amorphous InGaZnO_x (In/Ga/Zn molar ratio 2/1/2), In atom (neighbours O at 2.11, 2.11, 2.19, 2.21, 2.23 and 2.59 Å; nearest metal Zn at 2.94 Å; 4.19 Å from the defect) at an O vacancy (charge +1; the missing O was bonded to 2 In and 1 Ga; nearest metals In at 1.7 Å, In at 2.1 Å, Ga at 2.1 Å, Ga at 3.2 Å and Zn at 3.4 Å) / LAK on r²SCAN geometries (remark: a learned potential made the glass; it may ionize in a larger cell; this form is never the stable one in HSE06) / local s spin magnetization inside the PAW sphere 0.001 electrons / p-projected spin density integrated over the atomic PAW sphere 0.000 electrons / d component of the site-projected spin magnetisation (PAW sphere) 0.000 electrons
the reaction chain-C6* → CCCC* + C2* on Rh(211), chain-C6: a chain of bare carbon atoms / harmonic transition-state theory on optB88-vdW//rev-vdW-DF2 (remark: the same calculation in rev-vdW-DF2 missed its lab check on barriers) / decadic logarithm of the forward rate coefficient in s⁻¹ at 200 °C 3.5 / decadic logarithm of the forward rate coefficient in s⁻¹ at 300 °C 5.3 / decadic logarithm of the forward rate coefficient in s⁻¹ at 400 °C 6.5 / log10 k_b (s⁻¹ per site, unit coverages) at 300 °C -1.2